DFT results

* SnFe₃Ge₂ (P6/mmm): MS0 heat of formation -0.1 eV atom⁻¹